Relaxed structures from a DFT study of an O vacancy near the interface of SiO2 on Si0.75Ge0.25(110) strained to Si

They can include metastable forms and reference structures, such as a clean host or a free molecule. Learned potentials proposed many of the starting structures, and made any amorphous part.

A periodic cell (Ge24H6O72Si128, charge +2), relaxed in r2SCAN:
230
Lattice="10.8886 0 0 0 11.5491 0 -0.1192 0.8476 31.2664" pbc="T T T"
Si 1.541 4.102 0.524
Si 1.524 0.338 0.598
Si 7.966 2.17 0.609
Si 7.993 6.085 0.636
Si 2.938 2.21 0.75
Si 2.882 6.045 0.681
Si 1.482 7.915 0.656
Si 2.751 9.891 0.696
Si 6.66 0.226 0.832
Si 6.709 4.141 0.826
Si 6.746 8.051 0.838
Si 8.111 9.952 0.796
Si 9.514 2.206 2.442
Si 0.041 4.118 2.433
Si 0.028 0.306 2.487
Si 9.518 6.028 2.465
Ge 0.037 7.953 2.574
Si 9.562 9.931 2.618
Si 4.046 6.059 2.715
Si 4.006 9.916 2.687
Si 5.371 0.252 2.765
Si 4.066 2.189 2.774
Ge 5.423 4.126 2.798
Ge 5.418 8.002 2.786
Si 1.249 0.275 4.53
Si 8.174 2.191 4.451
Si 1.297 4.162 4.473
Si 8.214 6.041 4.487
Si 6.795 0.292 4.608
Ge 2.629 2.196 4.632
Si 2.683 6.045 4.604
Si 1.311 7.947 4.612
Ge 2.66 9.9 4.63
Ge 8.199 9.902 4.595
Si 6.866 4.132 4.656
Si 6.834 7.95 4.671
Si 10.858 0.237 6.5
Ge 9.468 2.171 6.474
Ge -0.012 4.141 6.481
Si 4.082 6.041 6.514
Si 9.5 6.088 6.463
Si -0.019 7.972 6.55
Si 5.464 0.251 6.552
Ge 4.077 2.207 6.586
Si 5.474 4.136 6.552
Si 5.439 7.964 6.57
Si 4.083 9.899 6.563
Si 9.514 9.889 6.58
Ge 8.123 6.05 8.418
Ge 1.335 0.266 8.472
Si 6.785 0.262 8.487
Si 2.7 2.209 8.528
Si 8.126 2.179 8.466
Si 1.328 4.104 8.476
Si 6.769 4.098 8.495
Ge 2.717 6.039 8.485
Si 1.332 7.992 8.484
Si 6.743 8.001 8.529
Si 2.734 9.865 8.5
Si 8.144 9.887 8.498
Si 9.475 2.181 10.401
Si -0.022 4.073 10.404
Ge 9.529 6.054 10.401
Si 0.008 8.003 10.436
Si 9.5 9.89 10.421
Ge 5.399 11.801 10.444
Si 10.842 11.806 10.441
Si 3.998 2.193 10.471
Ge 5.409 4.108 10.465
Si 4.063 6.076 10.454
Si 5.419 7.973 10.485
Si 4.021 9.858 10.473
Si 8.12 2.179 12.335
Si 2.659 2.171 12.4
Si 1.298 4.09 12.351
Si 6.762 4.085 12.429
Ge 2.662 6.045 12.384
Ge 8.118 6.038 12.384
Si 1.29 8.005 12.415
Si 6.723 7.98 12.448
Si 2.686 9.884 12.42
Ge 8.145 9.88 12.392
Si 1.319 11.794 12.369
Si 6.76 11.824 12.405
Si 4.031 2.156 14.313
Ge 9.495 2.204 14.279
Si -0.014 4.137 14.296
Si 5.399 4.054 14.35
Si 9.502 6.051 14.314
Si 5.392 11.806 14.319
Ge 4.07 6.047 14.386
Si -0.045 7.959 14.362
Si 5.392 8.014 14.407
Si 9.457 9.842 14.388
Si 4.004 9.906 14.389
Ge -0.012 11.76 14.364
Si 1.438 4.084 16.15
Ge 8.025 6.045 16.188
Si 2.756 2.151 16.275
Ge 8.15 2.165 16.288
Si 6.706 4.073 16.291
Si 8.03 9.872 16.266
Si 1.329 11.835 16.35
Si 6.718 11.799 16.252
Si 2.714 6.01 16.351
Ge 1.299 7.954 16.368
Si 6.622 7.988 16.42
Si 2.691 9.909 16.381
Si 0.1 4.171 18.007
Si 9.469 5.944 18.026
Si 4.09 2.153 18.231
Si 9.605 2.306 18.191
Si 10.645 7.961 18.232
Si 9.383 9.948 18.153
Si 5.433 11.774 18.216
Si 5.433 4.073 18.28
Si 3.981 5.909 18.344
Si 10.81 11.801 18.26
Si 5.225 7.901 18.434
Si 3.982 9.949 18.383
H 3.163 2.137 19.406
O 8.568 5.52 19.354
O 8.648 2.767 19.466
O 0.896 4.309 19.465
O 8.501 10.063 19.549
O 6.435 11.745 19.532
O 6.375 4.078 19.654
O 0.789 11.573 19.655
O 3.107 5.722 19.752
O 3.088 10.272 19.755
O 6.092 7.718 19.851
Si 7.96 4.15 19.962
Si 7.44 10.875 20.442
Si 1.747 5.238 20.464
Si 0.229 7.913 20.514
Si 1.725 10.611 20.549
O 0.946 6.526 21.01
O 1.048 9.229 21.02
H 9.793 7.971 21.155
Si 6.095 8.271 21.362
O 6.669 9.784 21.357
O 8.166 11.921 21.445
O 8.272 4.234 21.537
O 2.031 4.292 21.778
O 1.941 11.454 21.94
O 4.602 8.353 22.005
O 6.931 7.298 22.382
O 3.236 2.057 22.743
Si 7.894 0.924 22.926
Si 8.805 4.768 22.938
O 6.785 2.107 22.976
Si 2.302 3.365 23.013
O 9.204 6.33 22.998
Si 2.194 0.872 23.154
O 10.137 3.966 23.395
O 9.336 1.422 23.505
O 1.004 2.193 23.465
Si 6.256 3.52 23.544
Si 8.092 7.394 23.525
Si 4.45 8.48 23.612
O 8.417 8.974 23.699
O 7.271 11.343 23.858
O 7.569 4.401 23.955
O 3.164 9.368 23.997
Si 10.311 2.532 24.095
O 4.189 6.989 24.215
O 5.795 9.178 24.213
O 2.72 4.122 24.344
Si 7.256 9.855 24.443
O 2.396 11.749 24.574
O 5.249 3.381 24.809
O 0.684 9.914 24.935
O 7.851 6.923 25.074
H 0.251 9.066 25.064
Si 2.263 10.181 25.066
Si 3.862 3.863 25.504
O 10.194 2.642 25.693
Si 3.666 6.789 25.739
O 2.062 7.057 25.844
O 7.549 9.993 26.023
O 10.342 7.232 26.101
O 4.029 5.288 26.235
O 9.154 4.957 26.326
Si 8.86 6.552 26.295
H 6.637 0.778 26.539
O 3.343 2.694 26.468
O 4.442 7.907 26.592
O 2.837 10.005 26.563
Si 9.523 3.506 26.931
Si 0.853 7.075 26.925
Si 6.742 10.964 27.06
Si 4.082 9.304 27.338
O 5.273 10.362 27.267
O 8.189 2.845 27.572
O 8.199 7.094 27.654
O 1.432 1.322 27.751
O 0.935 5.751 27.81
Si 2.716 2.288 27.908
O 1.029 8.308 27.93
O 10.554 3.586 28.168
O 7.496 10.956 28.486
O 9.909 12.073 28.527
O 2.253 3.652 28.651
O 9.7 9.477 28.702
O 3.807 1.496 28.797
Si 0.867 4.476 28.784
O 7.43 4.978 28.878
O 3.855 8.867 28.876
Si 0.587 12.154 28.935
O 5.983 2.854 29.037
Si 7.503 3.379 28.958
Si 7.466 6.576 28.996
O 5.953 7.159 29.076
Si 0.367 9.215 29.076
O 1.143 10.64 29.112
Si 8.968 10.87 29.098
Si 4.852 2.079 29.888
Si 4.798 7.984 29.867
O 8.352 2.937 30.277
O 0.622 4.887 30.323
O 8.352 6.99 30.298
O 0.725 1.373 30.356
O 0.473 8.554 30.541
O 3.828 6.969 30.673
O 8.922 10.958 30.706
O 5.561 0.917 30.756
H 3.584 10.753 30.828
O 4.03 3.057 30.88
O 5.547 9.012 30.859
H 5.625 5.033 30.966

A periodic cell (Ge24H6O72Si128), relaxed in r2SCAN:
230
Lattice="10.8886 0 0 0 11.5491 0 -0.1192 0.8476 31.2664" pbc="T T T"
Si 1.499 4.113 0.546
Si 1.486 0.337 0.616
Si 7.928 2.174 0.635
Si 7.963 6.094 0.627
Si 1.456 7.915 0.644
Si 2.856 6.053 0.673
Si 2.721 9.897 0.699
Si 6.623 0.23 0.85
Si 2.889 2.219 0.772
Si 6.681 4.149 0.835
Si 6.706 8.05 0.835
Si 8.067 9.952 0.801
Si 0.003 0.314 2.504
Si 9.494 2.213 2.453
Si 0.016 4.133 2.458
Si 9.494 6.037 2.46
Ge 0.015 7.963 2.567
Si 9.537 9.935 2.614
Si 4.026 6.06 2.706
Si 3.986 9.915 2.689
Si 5.343 0.26 2.781
Si 4.042 2.194 2.785
Ge 5.401 4.135 2.808
Ge 5.394 8.007 2.789
Si 1.242 0.279 4.54
Si 8.162 2.202 4.462
Si 1.287 4.169 4.49
Si 8.203 6.052 4.491
Si 6.786 0.298 4.612
Ge 2.616 2.208 4.646
Si 2.67 6.056 4.6
Si 1.301 7.952 4.607
Ge 2.647 9.91 4.634
Ge 8.187 9.912 4.598
Si 6.858 4.138 4.655
Si 6.826 7.955 4.666
Si 10.857 0.251 6.507
Ge 9.472 2.176 6.474
Ge -0.015 4.157 6.496
Si 4.087 6.049 6.5
Si 9.502 6.094 6.463
Si -0.021 7.986 6.549
Si 5.464 0.263 6.558
Ge 4.082 2.214 6.59
Si 5.476 4.15 6.556
Si 5.441 7.977 6.568
Si 4.087 9.904 6.56
Si 9.517 9.896 6.576
Ge 8.135 6.066 8.424
Ge 1.354 0.271 8.469
Si 6.801 0.269 8.487
Si 2.712 2.225 8.533
Si 8.137 2.193 8.463
Si 1.344 4.111 8.481
Si 6.785 4.106 8.493
Ge 2.727 6.054 8.47
Si 1.346 8 8.477
Si 6.76 8.01 8.522
Si 2.747 9.878 8.5
Si 8.157 9.902 8.498
Si 9.504 2.189 10.388
Si 0.004 4.088 10.416
Si 4.092 6.088 10.423
Ge 9.558 6.064 10.399
Si 0.033 8.021 10.437
Si 9.528 9.902 10.416
Si -0.017 11.822 10.44
Ge 5.42 11.817 10.443
Si 4.027 2.204 10.465
Ge 5.431 4.127 10.461
Si 5.445 7.989 10.478
Si 4.05 9.864 10.468
Si 8.149 2.193 12.313
Ge 2.699 6.065 12.347
Si 2.703 2.189 12.4
Si 1.342 4.103 12.36
Si 6.799 4.095 12.417
Ge 8.152 6.054 12.387
Si 1.33 8.021 12.413
Si 6.761 7.993 12.436
Si 2.732 9.9 12.423
Ge 8.18 9.9 12.391
Si 1.368 11.806 12.36
Si 6.792 11.835 12.399
Ge 9.547 2.219 14.234
Si 4.081 2.171 14.313
Si 5.455 4.072 14.348
Si 0.032 4.153 14.309
Ge 4.124 6.064 14.324
Si 9.555 6.064 14.306
Ge 0.038 11.782 14.346
Si 5.446 11.824 14.329
Si -0.005 7.981 14.363
Si 5.454 8.029 14.404
Si 4.056 9.917 14.401
Si 9.511 9.866 14.378
Si 1.466 4.099 16.185
Si 2.743 6.035 16.247
Ge 8.134 6.049 16.213
Si 2.789 2.168 16.264
Ge 8.251 2.196 16.257
Si 6.783 4.091 16.286
Si 8.122 9.902 16.276
Si 1.363 11.848 16.342
Si 6.802 11.827 16.251
Ge 1.319 7.97 16.383
Si 6.738 8.017 16.394
Si 2.722 9.925 16.385
Si 9.563 5.921 18.09
Si 4.13 2.185 18.207
Si 9.703 2.318 18.183
Si 5.457 4.114 18.244
Si 0.257 4.181 18.154
Si 4.074 6.015 18.16
Si 9.434 9.945 18.208
Si 5.481 11.814 18.192
Si 10.711 7.952 18.312
Si -0.019 11.792 18.277
Si 5.311 7.972 18.35
Si 4.022 10.001 18.38
O 8.575 2.732 19.315
O 8.565 5.492 19.338
H 3.22 2.159 19.391
O 3.13 6.065 19.505
O 6.462 11.758 19.515
O 6.357 4.105 19.646
O 1.158 4.31 19.555
O 8.534 10.099 19.589
O 0.87 11.55 19.641
O 6.063 7.696 19.812
O 3.179 10.323 19.777
Si 7.955 4.105 19.916
Si 2.061 5.33 20.457
Si 7.426 10.881 20.465
Si 0.392 7.878 20.591
Si 1.812 10.651 20.606
O 1.185 9.224 21.033
O 1.138 6.505 21.086
H 9.967 7.909 21.261
Si 6.046 8.243 21.329
O 6.61 9.758 21.299
O 8.354 4.062 21.452
O 8.074 11.92 21.518
O 2.865 4.537 21.614
O 4.56 8.3 21.993
O 1.946 11.491 21.972
O 6.888 7.257 22.317
O 3.107 2.111 22.607
Si 3.578 3.66 22.773
O 6.527 2.06 22.924
Si 8.612 4.63 22.92
Si 7.639 0.888 22.989
O 9.086 6.188 22.972
Si 2.039 1.03 23.166
Si 5.884 3.435 23.508
Si 8.025 7.304 23.489
O 0.648 1.77 23.579
O 9.821 3.786 23.559
O 7.143 4.482 23.624
Si 4.386 8.401 23.604
O 8.348 8.899 23.659
O 8.959 1.329 23.787
O 6.953 11.22 23.772
O 3.142 9.337 23.992
Si 10.151 2.332 24.188
O 2.992 4.109 24.245
O 4.085 6.915 24.203
O 5.758 8.988 24.25
Si 7.171 9.769 24.404
O 2.581 11.831 24.503
H 0.315 9.222 24.89
O 0.721 10.09 24.876
Si 2.319 10.308 24.998
O 5.346 3.297 25.063
O 7.793 6.86 25.051
Si 3.9 3.843 25.573
Si 3.592 6.738 25.743
O 10.121 2.528 25.806
O 1.986 6.982 25.847
O 7.548 9.982 25.962
O 10.273 7.161 26.106
O 9.042 4.886 26.325
O 4.004 5.282 26.318
Si 8.791 6.484 26.275
H 6.632 0.763 26.505
O 3.234 2.736 26.525
O 2.827 10.062 26.523
O 4.347 7.893 26.571
Si 0.785 7.052 26.923
Si 9.449 3.448 26.957
Si 6.734 10.941 27.002
O 5.274 10.32 27.207
Si 4.041 9.312 27.289
O 8.115 2.809 27.627
O 8.135 7.055 27.633
O 1.364 1.335 27.792
O 0.862 5.78 27.89
O 0.981 8.328 27.88
Si 2.635 2.312 27.952
O 10.457 3.611 28.218
O 7.462 10.918 28.446
O 9.855 12.059 28.546
O 2.157 3.653 28.734
O 9.663 9.457 28.709
O 3.73 1.514 28.842
Si 0.774 4.487 28.831
O 3.832 8.901 28.847
O 7.375 4.972 28.925
Si 7.444 3.373 28.99
Si 7.418 6.571 28.99
Si 0.528 12.149 28.959
O 5.92 2.865 29.076
O 5.912 7.169 29.071
Si 0.338 9.207 29.055
O 1.098 10.638 29.124
Si 8.918 10.846 29.09
Si 4.755 8.008 29.842
Si 4.792 2.086 29.917
O 8.301 2.927 30.307
O 8.31 7.003 30.287
O 0.652 1.353 30.391
O 0.531 4.893 30.379
O 0.466 8.535 30.519
O 3.779 6.993 30.649
O 8.854 10.937 30.698
O 5.51 0.925 30.783
H 3.55 10.763 30.828
O 3.992 3.074 30.918
O 5.506 9.019 30.856
H 5.585 5.044 30.987

A periodic cell (Ge24H6O72Si128, charge +1, net moment 1 μB), relaxed in r2SCAN:
230
Lattice="10.8886 0 0 0 11.5491 0 -0.1192 0.8476 31.2664" pbc="T T T"
Si 1.492 4.102 0.533
Si 1.481 0.327 0.601
Si 7.923 2.162 0.624
Si 7.958 6.084 0.617
Si 1.451 7.905 0.632
Si 2.852 6.04 0.662
Si 2.717 9.885 0.687
Si 6.614 0.222 0.843
Si 2.886 2.209 0.761
Si 6.675 4.141 0.825
Si 6.699 8.043 0.824
Si 8.062 9.944 0.789
Si 9.488 2.205 2.444
Si 0.012 4.121 2.447
Si 0 0.302 2.494
Si 9.487 6.03 2.452
Ge 0.011 7.952 2.558
Si 9.53 9.928 2.605
Si 4.02 6.054 2.698
Si 3.977 9.909 2.679
Si 5.337 0.249 2.776
Si 4.034 2.189 2.777
Ge 5.399 4.124 2.8
Ge 5.391 7.996 2.783
Si 1.234 0.273 4.529
Si 8.158 2.19 4.451
Si 1.279 4.164 4.478
Si 8.199 6.041 4.481
Si 6.778 0.291 4.607
Ge 2.612 2.196 4.641
Si 2.667 6.045 4.592
Si 1.292 7.946 4.598
Ge 2.645 9.896 4.629
Ge 8.184 9.901 4.59
Si 6.85 4.132 4.651
Si 6.818 7.95 4.662
Si 10.855 0.237 6.501
Ge 9.464 2.171 6.465
Ge -0.017 4.142 6.488
Si 4.077 6.044 6.496
Si 9.494 6.089 6.455
Si -0.023 7.973 6.545
Si 5.46 0.251 6.554
Ge 4.074 2.208 6.585
Si 5.472 4.139 6.551
Si 5.437 7.965 6.566
Si 4.079 9.899 6.558
Si 9.509 9.889 6.571
Ge 8.135 6.051 8.419
Ge 1.343 0.267 8.466
Si 6.793 0.264 8.484
Si 2.708 2.211 8.53
Si 8.136 2.18 8.46
Si 1.335 4.107 8.478
Si 6.778 4.1 8.489
Ge 2.723 6.042 8.467
Si 1.336 7.995 8.477
Si 6.753 8.005 8.521
Si 2.742 9.865 8.5
Si 8.155 9.889 8.497
Si 9.496 2.183 10.386
Si 0 4.074 10.416
Si 4.083 6.082 10.422
Ge 9.549 6.058 10.4
Si 0.029 8.008 10.44
Si 9.519 9.896 10.418
Si -0.021 11.808 10.442
Ge 5.418 11.803 10.445
Si 4.019 2.198 10.466
Ge 5.43 4.113 10.461
Si 5.442 7.976 10.479
Si 4.04 9.86 10.47
Si 8.145 2.181 12.315
Ge 2.698 6.051 12.35
Si 2.701 2.176 12.403
Si 1.335 4.096 12.361
Si 6.791 4.089 12.422
Ge 8.148 6.041 12.388
Si 1.324 8.013 12.418
Si 6.753 7.987 12.44
Si 2.728 9.887 12.429
Ge 8.175 9.887 12.395
Si 1.36 11.799 12.364
Si 6.783 11.829 12.403
Ge 9.539 2.212 14.236
Si 4.074 2.163 14.318
Si 0.029 4.141 14.311
Ge 4.117 6.056 14.329
Si 9.547 6.056 14.308
Si 5.441 11.811 14.335
Si 5.45 4.06 14.355
Si -0.008 7.968 14.368
Si 5.451 8.016 14.409
Si 4.049 9.908 14.407
Si 9.504 9.858 14.382
Ge 0.033 11.771 14.352
Si 1.459 4.09 16.19
Ge 8.129 6.037 16.215
Si 2.783 2.157 16.27
Ge 8.247 2.184 16.261
Si 6.776 4.082 16.294
Si 2.737 6.023 16.25
Si 8.118 9.89 16.28
Si 1.357 11.839 16.347
Si 6.797 11.818 16.254
Ge 1.311 7.96 16.392
Si 6.732 8.007 16.399
Si 2.716 9.913 16.39
Si 9.557 5.911 18.094
Si 4.124 2.173 18.213
Si 9.697 2.307 18.19
Si 0.251 4.17 18.163
Si 4.067 6.005 18.166
Si 9.43 9.932 18.214
Si 5.478 11.802 18.196
Si 5.449 4.103 18.256
Si 10.706 7.94 18.322
Si -0.025 11.779 18.284
Si 5.306 7.96 18.356
Si 4.018 9.99 18.386
O 8.559 2.722 19.308
O 8.548 5.482 19.329
H 3.209 2.139 19.394
O 3.115 6.062 19.502
O 6.464 11.749 19.51
O 1.156 4.3 19.556
O 8.527 10.084 19.589
O 0.868 11.537 19.641
O 6.347 4.094 19.655
O 6.06 7.687 19.812
O 3.174 10.312 19.776
Si 7.947 4.094 19.921
Si 2.057 5.319 20.464
Si 7.422 10.87 20.469
Si 0.387 7.866 20.606
Si 1.81 10.641 20.613
O 1.183 9.213 21.034
O 1.13 6.491 21.092
H 9.96 7.901 21.267
Si 6.04 8.233 21.332
O 6.601 9.749 21.295
O 8.369 4.053 21.448
O 8.074 11.91 21.515
O 2.871 4.526 21.609
O 4.552 8.288 21.989
O 1.945 11.483 21.972
O 6.885 7.247 22.314
O 3.109 2.102 22.604
Si 3.582 3.649 22.773
O 6.529 2.053 22.916
Si 8.616 4.622 22.92
Si 7.64 0.881 22.988
O 9.086 6.183 22.968
Si 2.041 1.024 23.167
Si 5.885 3.426 23.505
Si 8.022 7.296 23.487
O 0.649 1.763 23.576
O 9.825 3.781 23.561
O 7.144 4.473 23.616
Si 4.379 8.393 23.601
O 8.342 8.89 23.658
O 8.96 1.324 23.782
O 6.954 11.213 23.77
O 3.133 9.325 23.987
Si 10.153 2.324 24.185
O 2.993 4.101 24.243
O 4.083 6.906 24.2
O 5.751 8.982 24.243
Si 7.165 9.761 24.402
O 2.581 11.822 24.503
H 0.305 9.217 24.874
O 0.713 10.086 24.87
O 7.787 6.849 25.048
Si 2.311 10.298 24.993
O 5.349 3.289 25.059
Si 3.903 3.835 25.57
Si 3.593 6.728 25.74
O 10.123 2.517 25.804
O 1.987 6.971 25.845
O 7.535 9.971 25.962
O 10.27 7.148 26.099
O 9.038 4.875 26.322
O 4.006 5.274 26.317
Si 8.789 6.473 26.268
H 6.621 0.755 26.499
O 3.236 2.729 26.524
O 2.817 10.049 26.52
O 4.347 7.885 26.569
Si 9.447 3.437 26.95
Si 0.782 7.04 26.916
Si 6.723 10.934 26.998
O 5.263 10.316 27.214
Si 4.033 9.303 27.283
O 8.111 2.799 27.621
O 8.134 7.044 27.628
O 1.362 1.323 27.785
Si 2.632 2.303 27.945
O 0.859 5.77 27.887
O 0.973 8.316 27.877
O 10.451 3.599 28.216
O 7.453 10.914 28.444
O 9.85 12.05 28.537
O 2.151 3.639 28.736
O 9.653 9.447 28.711
O 3.723 1.503 28.842
Si 0.769 4.475 28.822
O 3.821 8.888 28.844
O 7.374 4.962 28.934
Si 0.524 12.137 28.948
Si 7.444 3.362 28.982
Si 7.416 6.562 28.982
Si 0.33 9.196 29.047
O 5.92 2.853 29.077
O 5.91 7.158 29.07
O 1.091 10.626 29.126
Si 8.911 10.84 29.08
Si 4.749 7.996 29.831
Si 4.789 2.076 29.909
O 8.299 2.914 30.303
O 8.306 7 30.283
O 0.645 1.342 30.384
O 0.523 4.88 30.374
O 0.459 8.521 30.514
O 3.777 6.979 30.645
O 8.848 10.937 30.692
O 5.5 0.913 30.782
H 3.551 10.755 30.822
O 3.995 3.064 30.918
O 5.494 9.006 30.854
H 5.573 5.032 30.983

A periodic cell (Ge24H6O72Si128, charge +1, net moment 1 μB), relaxed in HSE06:
230
Lattice="10.8886 0 0 0 11.5491 0 -0.1192 0.8476 31.2664" pbc="T T T"
Si 1.54 4.1 0.545
Si 1.525 0.337 0.634
Si 7.963 2.179 0.637
Si 2.878 6.048 0.693
Si 7.986 6.088 0.653
Si 1.484 7.916 0.677
Si 2.75 9.893 0.729
Si 2.936 2.212 0.777
Si 6.705 4.145 0.85
Si 8.096 9.955 0.811
Si 6.656 0.236 0.854
Si 6.739 8.049 0.856
Si 0.034 4.125 2.449
Si 0.019 0.312 2.508
Si 9.512 2.209 2.464
Si 9.513 6.027 2.477
Ge 0.029 7.956 2.587
Si 9.557 9.934 2.626
Si 4.04 6.058 2.727
Si 4.007 9.918 2.712
Si 5.368 0.258 2.783
Si 4.07 2.189 2.793
Ge 5.418 4.134 2.821
Ge 5.409 8.005 2.803
Si 1.243 0.274 4.546
Si 8.169 2.197 4.468
Si 1.294 4.164 4.485
Si 8.211 6.046 4.5
Si 6.795 0.294 4.621
Ge 2.62 2.202 4.643
Si 2.676 6.05 4.614
Si 1.31 7.946 4.624
Ge 2.652 9.907 4.647
Ge 8.194 9.907 4.605
Si 6.869 4.133 4.671
Si 6.836 7.947 4.681
Si 10.851 0.242 6.51
Ge 9.468 2.168 6.485
Ge -0.017 4.149 6.49
Si 4.085 6.04 6.515
Si 9.501 6.088 6.468
Si 5.461 0.256 6.559
Ge 4.079 2.206 6.592
Si 5.472 4.143 6.56
Si -0.024 7.979 6.556
Si 5.435 7.97 6.574
Si 4.087 9.898 6.571
Si 9.515 9.887 6.586
Ge 8.115 6.057 8.419
Ge 1.341 0.261 8.473
Si 6.788 0.26 8.49
Si 2.697 2.215 8.531
Si 8.119 2.184 8.47
Si 1.332 4.1 8.478
Si 6.768 4.095 8.498
Ge 2.713 6.044 8.484
Si 1.335 7.992 8.481
Si 6.741 8.002 8.53
Si 2.735 9.868 8.502
Si 8.139 9.892 8.497
Si 9.476 2.179 10.396
Si -0.024 4.074 10.401
Si 4.066 6.076 10.449
Ge 9.534 6.053 10.392
Si 0.007 8.011 10.428
Si 9.502 9.889 10.412
Ge 5.394 11.805 10.441
Si 10.838 11.81 10.435
Si 3.998 2.191 10.468
Ge 5.404 4.113 10.463
Si 5.417 7.977 10.483
Si 4.024 9.852 10.471
Si 8.118 2.181 12.325
Si 1.299 4.087 12.343
Si 2.655 2.172 12.391
Si 6.766 4.08 12.419
Ge 8.118 6.04 12.375
Ge 2.657 6.05 12.376
Si 1.29 8.008 12.404
Si 6.724 7.977 12.442
Si 2.685 9.887 12.41
Ge 8.145 9.882 12.384
Si 1.321 11.79 12.356
Si 6.763 11.822 12.398
Si 4.033 2.153 14.295
Ge 9.501 2.201 14.262
Si -0.011 4.14 14.286
Si 5.397 4.053 14.331
Si 9.508 6.05 14.299
Si -0.044 7.961 14.349
Ge -0.011 11.758 14.348
Si 5.391 11.807 14.307
Ge 4.072 6.047 14.373
Si 5.392 8.018 14.397
Si 9.458 9.836 14.379
Si 4.006 9.906 14.375
Si 1.446 4.082 16.133
Ge 8.023 6.048 16.167
Si 6.719 11.796 16.237
Si 2.761 2.149 16.255
Ge 8.152 2.165 16.269
Si 6.71 4.07 16.262
Si 2.716 6.009 16.34
Si 8.028 9.871 16.254
Si 1.336 11.834 16.329
Ge 1.298 7.952 16.354
Si 6.619 7.989 16.41
Si 2.692 9.909 16.363
Si 0.107 4.174 17.988
Si 9.47 5.94 18.002
Si 9.381 9.955 18.138
Si 4.1 2.15 18.203
Si 9.613 2.309 18.167
Si 5.443 4.067 18.245
Si 10.635 7.963 18.212
Si 5.435 11.768 18.199
Si 10.815 11.805 18.231
Si 3.988 5.898 18.328
Si 5.219 7.9 18.424
Si 3.978 9.951 18.364
O 8.577 5.512 19.329
H 3.181 2.143 19.382
O 8.669 2.767 19.449
O 0.9 4.314 19.447
O 8.511 10.087 19.539
O 6.425 11.731 19.522
O 6.389 4.065 19.611
O 0.792 11.581 19.628
O 3.128 5.687 19.74
O 3.087 10.284 19.735
O 6.075 7.722 19.847
Si 7.968 4.144 19.935
Si 1.757 5.232 20.445
Si 7.44 10.879 20.433
Si 0.24 7.912 20.486
Si 1.721 10.619 20.522
O 0.981 6.538 20.974
O 1.048 9.236 20.983
H 9.817 7.955 21.153
O 6.68 9.777 21.341
Si 6.096 8.271 21.356
O 8.15 11.925 21.444
O 8.258 4.234 21.509
O 2.009 4.296 21.774
O 1.913 11.455 21.922
O 4.608 8.359 22.007
O 6.927 7.301 22.379
O 3.201 2.054 22.711
Si 7.876 0.924 22.927
Si 8.762 4.756 22.924
O 6.786 2.106 22.982
Si 2.28 3.363 23.001
O 9.184 6.314 22.985
Si 2.163 0.873 23.133
O 10.089 3.948 23.387
O 9.326 1.395 23.517
O 0.981 2.196 23.458
Si 6.201 3.53 23.49
Si 8.088 7.383 23.522
Si 4.454 8.481 23.611
O 8.418 8.962 23.69
O 7.257 11.328 23.842
O 7.517 4.414 23.917
O 3.184 9.39 23.989
Si 10.283 2.525 24.095
O 4.161 6.998 24.21
O 5.805 9.157 24.217
O 2.715 4.102 24.333
Si 7.261 9.847 24.432
O 2.382 11.755 24.551
O 5.244 3.365 24.803
O 0.705 9.904 24.932
O 7.863 6.924 25.075
H 0.28 9.057 25.07
Si 2.279 10.191 25.059
Si 3.866 3.848 25.488
O 10.173 2.645 25.692
Si 3.651 6.781 25.734
O 2.05 7.044 25.859
O 7.566 9.995 26.005
O 10.339 7.222 26.128
O 4.022 5.281 26.209
O 9.138 4.955 26.332
Si 8.854 6.548 26.307
H 6.641 0.771 26.524
O 3.331 2.699 26.469
O 2.865 10.017 26.548
O 4.428 7.895 26.589
Si 9.518 3.51 26.938
Si 0.85 7.081 26.948
Si 6.76 10.958 27.045
Si 4.097 9.298 27.331
O 5.299 10.339 27.253
O 8.198 2.85 27.605
O 8.185 7.088 27.662
O 1.442 1.331 27.785
Si 2.722 2.304 27.916
O 0.936 5.781 27.86
O 1.031 8.332 27.927
O 10.567 3.605 28.155
O 7.519 10.958 28.463
O 2.256 3.67 28.647
O 9.924 12.074 28.559
O 9.715 9.485 28.721
O 3.824 1.524 28.798
Si 0.871 4.484 28.8
O 7.433 4.982 28.894
O 3.875 8.871 28.87
Si 7.51 3.387 28.988
Si 7.461 6.577 29.013
Si 0.6 12.158 28.967
O 5.992 2.868 29.07
O 5.949 7.153 29.089
Si 0.381 9.225 29.09
O 1.156 10.646 29.129
Si 8.975 10.872 29.111
Si 4.853 2.097 29.909
Si 4.798 7.986 29.877
O 8.355 2.954 30.308
O 0.626 4.866 30.343
O 8.343 6.991 30.313
O 0.734 1.366 30.387
O 0.493 8.561 30.548
O 3.816 6.983 30.679
O 8.891 10.952 30.712
O 5.555 0.936 30.778
O 4.014 3.063 30.893
O 5.549 9.007 30.868
H 3.581 10.756 30.86
H 5.622 5.035 30.989
